compound; symmetry; case; method; remark; substitution energy [eV]
layered hexagonal MgMoN2; -; gallium-for-magnesium substitution (Ga_Mg), on 1 of 8 sublattice sites; HSE; doubtful: it includes the strain energy of another functional's geometry; 3.56
perovskite YGaO3; Pnma; P substituting for O (4-fold site), 1 in 24; vdW-DF-cx; doubtful: it includes the strain energy of another functional's geometry; 7.91
cubic pyrochlore calcium pyrotantalate; -; silver-for-tantalum substitution (Ag_Ta), on 1 of 8 sublattice sites; LAK; doubtful: it includes the strain energy of another functional's geometry; 13.24
kesterite CZTS; -; lead-for-zinc substitution (Pb_Zn), on 1 of 4 sublattice sites; r²SCAN; -; 1.89
Ti2TaNbC4; I4/mmm; phosphorus-for-carbon substitution (P_C) (next to 2 Nb, 2 Ta and 2 Ti), on 1 of 16 sublattice sites; LDA; doubtful: it includes the strain energy of another functional's geometry; 1.75
Pd2AgSn4; R-3m; arsenic-for-tin substitution (As_Sn) (10-fold site), on 1 of 16 sublattice sites; HSE; -; 0.39
Zr5GeSb3; P63/mcm; gallium-for-germanium substitution (Ga_Ge), on 1 of 4 sublattice sites; GGA-PBEsol; -; 0.21
B2 PdAl; Pm-3m; Au substituting for Pd, 1 in 16; GGA-PBEsol; -; 1.04
Ta3Nb2Mo2P7; P3m1; zirconium-for-niobium substitution (Zr_Nb) (site 2 of 2), on 1 of 6 sublattice sites; r²SCAN; -; -0.29
TiMo2TaS8; P-6m2; Sb substituting for Mo, 1 in 6; rVV10; -; 4.39
MgLi3; Pm-3m; lead-for-lithium substitution (Pb_Li), on 1 of 24 sublattice sites; PBEsol+D3(BJ); doubtful: it includes the strain energy of another functional's geometry; -1.18
MoP2; Cmc21; Zr substituting for Mo, 1 in 12; LDA; doubtful: it includes the strain energy of another functional's geometry; -0.28